Relaxed structures from a DFT study of interstitial Mo in MgZnO2 (Pmc21)

They can include metastable forms and reference structures, such as a clean host or a free molecule. Learned potentials proposed many of the starting structures, and made any amorphous part.

A periodic cell (Mg16MoO32Zn16, charge +3, net moment 1 μB), relaxed in DD-RSH-CAM with forces of up to 0.36 eV/Å left:
65
Lattice="-6.5291 5.614 5.1527 -6.5291 5.614 -5.1527 -6.5291 -5.614 5.1527" pbc="T T T"
Mg -6.439 4.934 -2.912
O -8.06 3.743 -2.713
O -9.79 6.542 -2.062
O -5.112 3.76 -1.945
Zn -6.9 3.051 -1.294
Zn -11.505 3.731 -0.069
Mg -9.787 6.617 -0.111
Mg -13.015 6.517 -0.025
Zn -11.347 9.302 -0.014
Mg -9.876 0.913 0.06
Mg -3.29 1.101 0.086
Mg -6.594 0.895 0.172
Zn -4.904 3.802 0.211
O -9.634 4.632 0.221
O -13.002 10.41 0.273
O -11.439 1.92 0.617
O -4.988 1.902 0.612
O -11.415 7.435 0.594
O -13.025 4.711 0.661
O -8.278 1.84 0.836
Mo -8.186 3.776 0.794
O -6.566 4.811 0.935
Zn -14.876 7.285 2.331
Mg -3.268 -0.918 2.482
Zn -11.367 7.432 2.544
Mg -9.866 -0.986 2.645
Mg -6.565 -0.998 2.615
Zn -4.925 1.863 2.6
Zn -14.689 1.955 2.615
Zn -11.456 1.959 2.602
Mg -16.316 4.657 2.623
Mg -13.057 4.716 2.632
Zn -8.219 1.68 2.888
O -8.119 3.698 2.851
Mg -6.455 4.77 3.003
O -4.868 -1.829 3.119
O -8.22 -1.834 3.22
O -9.93 0.871 3.212
O -6.506 0.863 3.19
O -13.076 0.965 3.196
O -4.846 3.724 3.183
O -14.678 3.824 3.217
O -11.456 3.806 3.234
O -16.367 6.526 3.233
O -9.799 6.596 3.265
O -13.155 6.703 3.268
Mg -9.77 4.68 3.374
Mg -6.565 -4.474 5.117
Mg -9.907 0.909 5.131
Zn -8.166 -1.808 5.196
Mg -13.093 0.998 5.178
Zn -11.551 3.705 5.223
Zn -14.74 3.754 5.195
O -8.194 1.758 5.541
Zn -8.097 3.702 5.52
O -9.798 4.719 5.49
O -14.74 1.86 5.734
O -8.177 -3.677 5.797
O -9.821 -0.901 5.813
O -11.456 1.854 5.769
O -16.367 4.684 5.841
O -13.117 4.675 5.819
Zn -14.725 1.913 7.719
Zn -11.445 1.892 7.737
O -13.087 1.067 8.363

A periodic cell (Mg16MoO32Zn16, charge +2, net moment 2 μB), relaxed in DD-RSH-CAM with forces of up to 0.11 eV/Å left:
65
Lattice="-6.5291 5.614 5.1527 -6.5291 5.614 -5.1527 -6.5291 -5.614 5.1527" pbc="T T T"
Mg -6.45 4.93 -2.994
O -8.055 3.739 -2.887
O -5.119 3.784 -1.993
O -9.771 6.484 -1.963
Zn -7.037 3.144 -1.359
Mg -3.281 1.056 0.038
Zn -11.42 3.771 0.009
Mg -13.01 6.509 -0.015
Mg -9.78 6.541 -0.005
Zn -11.328 9.296 -0.011
Mg -9.829 0.925 0.052
Mg -6.559 0.905 0.128
Zn -4.931 3.758 0.149
O -12.969 10.441 0.212
O -11.402 1.92 0.617
O -4.948 1.876 0.627
O -11.415 7.434 0.601
O -13.034 4.694 0.655
Mo -8.085 3.714 0.824
O -9.72 4.678 0.798
O -8.207 1.806 0.896
O -6.518 4.776 1.016
Zn -14.877 7.309 2.263
Mg -3.253 -0.928 2.429
Mg -9.857 -0.974 2.626
Mg -6.533 -0.985 2.618
Zn -4.884 1.833 2.618
Zn -14.711 1.918 2.634
Zn -11.461 1.947 2.602
Mg -16.343 4.651 2.6
Mg -13.104 4.715 2.619
Zn -11.419 7.475 2.552
Zn -8.204 1.731 2.964
Mg -9.861 4.736 2.953
Mg -6.466 4.764 3.095
O -8.206 -1.819 3.212
O -4.829 -1.817 3.183
O -13.076 0.939 3.185
O -9.928 0.874 3.2
O -6.486 0.867 3.208
O -8.184 3.744 3.163
O -4.843 3.698 3.194
O -14.71 3.802 3.202
O -11.51 3.802 3.209
O -16.349 6.527 3.21
O -9.822 6.643 3.233
O -13.173 6.688 3.228
Mg -6.538 -4.442 5.11
Mg -9.924 0.89 5.119
Zn -8.173 -1.823 5.191
Mg -13.083 0.956 5.183
Zn -14.72 3.742 5.186
Zn -11.515 3.73 5.186
Zn -8.178 3.74 5.301
O -8.208 1.726 5.484
O -9.875 4.758 5.566
O -14.717 1.848 5.736
O -8.179 -3.697 5.802
O -9.845 -0.928 5.785
O -11.46 1.861 5.762
O -16.34 4.688 5.824
O -13.109 4.677 5.811
Zn -14.718 1.927 7.716
Zn -11.431 1.914 7.738
O -13.078 1.091 8.356

A periodic cell (Mg16MoO32Zn16, charge +3, net moment 3 μB), relaxed in DD-RSH-CAM with forces of up to 0.13 eV/Å left:
65
Lattice="-6.5291 5.614 5.1527 -6.5291 5.614 -5.1527 -6.5291 -5.614 5.1527" pbc="T T T"
Mg -6.52 4.582 -2.687
O -9.781 6.462 -2.176
O -8.158 3.731 -2.052
O -4.886 3.755 -1.99
Mg -9.889 6.582 -0.243
Zn -8.159 3.651 -0.117
Mg -9.768 0.928 -0.017
Mg -6.549 0.927 -0.017
Zn -11.435 3.754 -0.013
Zn -4.88 3.753 -0.014
Mg -13.046 6.6 -0.001
Mg -12.996 0.91 0.076
Mg -3.32 0.91 0.074
Zn -11.304 9.304 0.071
O -11.391 1.879 0.529
O -4.926 1.878 0.528
O -13.017 10.247 0.474
O -8.158 1.865 0.571
O -12.991 4.743 0.646
O -11.391 7.437 0.594
O -9.685 4.795 0.72
O -6.63 4.793 0.719
Mo -8.155 5.761 1.775
Mg -3.267 -1.032 2.466
Zn -11.427 1.83 2.501
Zn -4.889 1.83 2.501
Zn -14.687 1.863 2.509
Zn -8.158 1.882 2.536
Mg -9.799 -0.872 2.596
Mg -6.518 -0.872 2.597
Mg -16.275 4.669 2.603
Mg -13.1 4.668 2.603
Zn -14.687 7.438 2.551
Zn -11.423 7.478 2.559
Mg -10.044 4.5 2.855
Mg -6.274 4.501 2.854
O -13.065 0.848 2.978
O -8.159 3.945 3.049
O -9.686 6.473 3.144
O -4.901 -1.859 3.163
O -9.79 1.003 3.18
O -6.525 1.003 3.18
O -11.612 3.63 3.239
O -4.705 3.631 3.239
O -14.688 3.702 3.151
O -16.339 6.53 3.176
O -13.035 6.53 3.176
O -8.158 -1.638 3.298
Zn -8.158 -3.473 3.445
Mg -12.957 0.968 4.911
Zn -8.158 3.722 5.137
Mg -9.799 0.986 5.152
Zn -14.687 3.691 5.173
Zn -11.541 3.69 5.225
Zn -8.158 -1.651 5.313
O -8.158 -3.712 5.534
O -14.688 1.68 5.569
O -9.828 4.633 5.626
O -11.454 1.823 5.746
O -8.158 1.87 5.713
O -9.854 -0.871 5.798
O -16.268 4.689 5.793
O -13.107 4.689 5.793
Zn -11.422 1.864 7.712
O -13.158 0.86 8.299

A periodic cell (Mg16MoO32Zn16, charge +6), relaxed in HSE06 with forces of up to 0.61 eV/Å left:
65
Lattice="-6.5291 5.614 5.1527 -6.5291 5.614 -5.1527 -6.5291 -5.614 5.1527" pbc="T T T"
Mg -6.576 4.733 -2.501
O -4.951 3.752 -1.994
O -9.792 6.627 -1.969
O -8.216 3.909 -1.869
Zn -8.116 2.074 -1.792
Zn -11.098 3.622 -0.145
Zn -5.081 3.691 -0.058
Mg -13.022 0.898 -0.023
Mg -6.458 0.965 0.041
Mg -3.273 0.998 0.016
Mg -9.81 6.599 -0.003
Zn -8.148 3.976 0.127
Zn -11.656 9.231 0.213
O -8.126 1.956 0.409
O -11.455 1.891 0.515
O -4.875 1.92 0.603
Mg -9.771 0.998 0.718
O -9.838 4.752 0.665
O -6.481 4.77 0.656
O -11.443 7.408 0.672
O -13.12 10.328 0.707
O -13.48 4.89 0.753
Mg -6.432 -0.89 2.508
Zn -14.738 1.844 2.5
Zn -11.622 1.947 2.456
Zn -7.98 1.971 2.473
Mg -9.841 -1.034 2.6
Mg -3.268 -0.858 2.572
Zn -4.849 1.957 2.564
Mg -9.785 4.677 2.618
Mg -6.488 4.675 2.609
Zn -11.447 7.452 2.627
O -9.774 0.958 2.748
O -14.854 4.111 2.681
Mg -12.907 4.631 2.796
O -16.135 6.352 2.801
O -8.099 -1.872 2.945
O -4.874 -1.865 3.136
O -6.495 0.939 3.107
O -13.115 1.018 3.179
O -11.34 3.683 3.223
O -8.153 3.739 3.208
O -13.155 6.505 3.175
O -9.821 6.535 3.223
O -5.004 3.715 3.373
Mg -16.445 4.574 3.721
Mg -9.956 1.394 4.603
Zn -7.861 -2.173 4.785
Mg -6.425 1 5.02
Mg -13.057 0.995 5.14
Zn -8.183 4.002 5.121
Zn -11.396 3.802 5.205
O -9.79 -0.701 5.454
O -8.114 -3.757 5.703
O -8.263 1.519 5.736
O -14.699 1.818 5.748
O -11.418 1.908 5.684
Zn -14.615 3.676 5.721
O -16.33 4.654 5.66
O -13.046 4.718 5.687
O -9.8 4.737 5.776
Mo -8.638 -0.073 6.584
Zn -11.53 1.915 7.612
Zn -14.71 1.684 7.712
O -13.017 0.929 8.336

A periodic cell (Mg16MoO32Zn16, charge +4, net moment 2 μB), relaxed in HSE06 with forces of up to 0.16 eV/Å left:
65
Lattice="-6.5291 5.614 5.1527 -6.5291 5.614 -5.1527 -6.5291 -5.614 5.1527" pbc="T T T"
Mg -6.446 4.947 -2.741
O -8.068 3.758 -2.262
O -9.827 6.589 -2.126
O -5.027 3.76 -1.926
Zn -6.643 2.87 -1.258
Mg -9.832 6.692 -0.159
Mg -9.888 0.91 0.036
Zn -11.559 3.724 -0.046
Zn -11.411 9.366 -0.013
Mg -3.3 1.097 0.149
Zn -4.747 3.82 0.148
Mg -6.563 0.757 0.166
O -9.784 4.727 0.197
O -5.057 1.94 0.544
O -13.04 10.399 0.468
O -11.436 1.915 0.62
O -8.198 1.895 0.57
Mo -8.282 3.825 0.624
O -11.452 7.489 0.572
O -13.045 4.745 0.657
O -6.58 4.72 0.66
Zn -14.872 7.274 2.43
Zn -11.28 7.377 2.473
Mg -9.835 -0.973 2.616
Mg -6.581 -1.023 2.646
Mg -3.297 -0.924 2.603
Zn -4.964 1.896 2.564
Zn -14.685 1.976 2.599
Zn -11.448 1.978 2.59
O -8.195 3.748 2.616
Mg -16.319 4.649 2.645
Mg -13.049 4.68 2.622
Zn -8.211 1.729 2.748
Mg -6.469 4.752 2.748
O -4.9 -1.858 3.146
O -6.548 0.893 3.142
O -8.231 -1.851 3.234
O -9.873 0.914 3.169
O -13.069 1.037 3.223
O -4.903 3.743 3.165
O -14.68 3.821 3.239
O -16.388 6.514 3.24
O -11.448 3.799 3.266
O -13.101 6.627 3.275
O -9.789 6.586 3.318
Mg -9.764 4.671 3.397
Mg -6.568 -4.527 5.13
Mg -6.517 0.942 5.116
Mg -9.855 0.958 5.125
Zn -8.142 -1.818 5.198
Mg -13.095 1.045 5.171
Zn -14.761 3.71 5.203
Zn -11.53 3.661 5.258
O -8.178 1.836 5.648
O -9.781 4.702 5.575
Zn -8.098 3.737 5.681
O -8.171 -3.674 5.795
O -9.755 -0.852 5.831
O -14.765 1.823 5.77
O -11.438 1.818 5.793
O -16.367 4.686 5.815
O -13.12 4.578 5.855
Zn -14.729 1.905 7.748
Zn -11.46 1.875 7.756
O -13.103 0.987 8.344

A periodic cell (Mg16MoO32Zn16, charge +4, net moment 2 μB), relaxed in DD-RSH-CAM with forces of up to 0.19 eV/Å left:
65
Lattice="-6.5291 5.614 5.1527 -6.5291 5.614 -5.1527 -6.5291 -5.614 5.1527" pbc="T T T"
Mg -6.443 4.944 -2.73
Mg -9.823 4.693 -2.55
O -8.056 3.737 -2.278
O -9.821 6.582 -2.106
O -5.037 3.751 -1.913
Zn -6.646 2.872 -1.266
Mg -9.826 6.685 -0.15
Zn -11.561 3.728 -0.058
Mg -9.889 0.91 0.028
Zn -11.413 9.372 -0.019
Mg -3.288 1.091 0.133
Mg -6.546 0.764 0.158
Zn -4.743 3.82 0.16
O -9.81 4.735 0.222
O -5.042 1.937 0.545
O -13.037 10.389 0.501
O -11.437 1.914 0.611
O -8.179 1.92 0.551
O -6.594 4.692 0.636
O -11.445 7.488 0.562
Mo -8.314 3.837 0.666
O -13.05 4.742 0.659
Zn -14.872 7.261 2.428
Zn -11.281 7.379 2.47
Mg -9.833 -0.96 2.615
Mg -6.58 -1.004 2.637
Zn -4.955 1.89 2.568
Zn -14.687 1.969 2.592
Zn -11.444 1.974 2.59
O -8.205 3.762 2.638
Mg -16.321 4.654 2.642
Mg -13.054 4.68 2.623
Mg -6.468 4.753 2.732
Zn -8.204 1.737 2.754
O -4.905 -1.854 3.128
O -8.226 -1.844 3.221
O -9.864 0.918 3.179
O -6.547 0.899 3.154
O -13.066 1.032 3.216
O -4.906 3.749 3.152
O -14.686 3.82 3.229
O -16.39 6.51 3.238
O -11.456 3.8 3.274
O -13.1 6.645 3.278
O -9.787 6.584 3.314
Mg -9.786 4.681 3.409
Mg -6.563 -4.552 5.132
Mg -6.517 0.936 5.122
Mg -9.855 0.951 5.129
Zn -8.146 -1.819 5.193
Mg -13.098 1.034 5.157
Zn -14.754 3.722 5.199
Zn -11.534 3.661 5.262
O -9.783 4.701 5.573
O -8.18 1.832 5.653
Zn -8.101 3.735 5.715
O -8.165 -3.682 5.784
O -9.753 -0.853 5.834
O -14.757 1.829 5.758
O -11.447 1.81 5.784
O -16.367 4.691 5.817
O -13.117 4.597 5.852
Zn -14.721 1.902 7.748
Zn -11.464 1.871 7.752
O -13.1 0.977 8.349

A periodic cell (Mg16MoO32Zn16, charge +4, atomic moments summing to 1.8 μB), relaxed in r2SCAN with forces of up to 0.33 eV/Å left:
65
Lattice="-6.5291 5.614 5.1527 -6.5291 5.614 -5.1527 -6.5291 -5.614 5.1527" pbc="T T T"
Mg -6.45 4.946 -2.752
O -8.06 3.754 -2.289
O -9.821 6.581 -2.134
O -5.03 3.761 -1.936
Zn -6.647 2.868 -1.265
Mg -9.831 6.685 -0.169
Mg -9.897 0.906 0.046
Zn -11.556 3.721 -0.044
Zn -11.409 9.362 -0.011
Zn -4.751 3.822 0.145
Mg -6.579 0.759 0.172
Mg -3.304 1.103 0.159
O -9.773 4.717 0.204
O -5.067 1.941 0.539
O -13.042 10.403 0.452
O -11.444 1.913 0.625
O -8.217 1.869 0.607
Mo -8.252 3.81 0.59
O -11.45 7.482 0.567
O -13.04 4.748 0.658
O -6.559 4.745 0.703
Zn -14.88 7.266 2.421
Zn -11.276 7.372 2.468
Mg -9.842 -0.979 2.621
Mg -6.577 -1.024 2.649
Mg -3.283 -0.932 2.579
Zn -4.959 1.895 2.563
Zn -14.675 1.978 2.603
Zn -11.458 1.978 2.597
O -8.193 3.753 2.609
Mg -16.321 4.649 2.644
Mg -13.049 4.69 2.623
Zn -8.214 1.73 2.765
Mg -6.467 4.758 2.776
O -4.891 -1.846 3.15
O -6.544 0.891 3.14
O -8.23 -1.846 3.236
O -9.883 0.91 3.171
O -13.071 1.029 3.236
O -4.899 3.739 3.167
O -14.679 3.826 3.236
O -16.391 6.513 3.248
O -11.447 3.805 3.259
O -13.106 6.621 3.278
O -9.79 6.586 3.329
Mg -9.761 4.67 3.397
Mg -6.572 -4.52 5.123
Mg -6.517 0.944 5.11
Mg -9.859 0.957 5.124
Zn -8.136 -1.818 5.199
Mg -13.095 1.049 5.184
Zn -14.76 3.705 5.199
Zn -11.534 3.666 5.253
O -8.179 1.834 5.639
Zn -8.099 3.735 5.646
O -9.786 4.708 5.572
O -8.17 -3.672 5.798
O -9.754 -0.852 5.83
O -14.773 1.82 5.771
O -11.434 1.824 5.796
O -16.365 4.681 5.821
O -13.123 4.576 5.859
Zn -14.736 1.909 7.748
Zn -11.456 1.888 7.759
O -13.102 1.004 8.341

A periodic cell (Mg16MoO32Zn16, charge +4, net moment 2 μB), relaxed in DD-RSH-CAM with forces of up to 0.12 eV/Å left:
65
Lattice="-6.5291 5.614 5.1527 -6.5291 5.614 -5.1527 -6.5291 -5.614 5.1527" pbc="T T T"
Mg -6.498 4.693 -2.533
O -8.269 3.739 -2.26
O -4.885 3.757 -2.022
O -9.783 6.646 -1.935
Zn -9.689 2.866 -1.259
Zn -4.76 3.726 -0.057
Mg -6.435 0.913 0.027
Mg -3.228 1.065 -0.018
Mg -12.998 6.567 -0.023
Mg -9.753 6.649 0.007
Mg -13.032 1.088 0.137
Zn -11.321 9.275 0.113
Mg -9.773 0.761 0.16
Zn -11.58 3.823 0.155
O -6.521 4.735 0.199
O -13.071 10.313 0.422
O -11.273 1.939 0.539
O -8.144 1.92 0.549
O -4.886 1.913 0.613
Mo -8.013 3.837 0.648
O -9.726 4.694 0.638
O -11.405 7.423 0.632
O -13.099 4.762 0.683
Mg -3.349 -0.671 2.428
Zn -14.513 7.266 2.432
Mg -9.742 -1.007 2.639
Mg -6.492 -0.96 2.611
Zn -11.362 1.895 2.567
Zn -14.695 1.971 2.591
Zn -4.877 1.973 2.592
O -8.113 3.763 2.622
Mg -16.328 4.678 2.623
Mg -13.059 4.655 2.644
Zn -11.387 7.483 2.6
Zn -8.117 1.74 2.746
Mg -9.853 4.752 2.732
O -13.026 0.973 3.039
O -4.761 -1.859 3.237
O -8.096 -1.844 3.222
O -9.772 0.899 3.153
O -6.459 0.917 3.179
O -14.695 3.822 3.23
O -11.415 3.752 3.154
O -12.992 6.511 3.236
O -9.751 6.587 3.198
O -4.868 3.799 3.276
O -16.283 6.639 3.277
Mg -6.539 4.679 3.406
Mg -13.025 1.074 4.997
Mg -9.806 0.937 5.122
Zn -11.438 3.758 5.135
Zn -8.178 -1.819 5.194
Zn -14.626 3.719 5.2
O -8.144 1.831 5.656
O -11.407 1.874 5.714
Zn -8.222 3.735 5.71
O -9.815 4.778 5.655
O -8.155 -3.681 5.785
O -9.804 -0.871 5.812
O -14.621 1.826 5.761
O -13.015 4.695 5.814
O -16.263 4.595 5.854
Zn -11.573 1.765 7.621
Zn -14.659 1.901 7.751
O -13.063 0.968 8.469
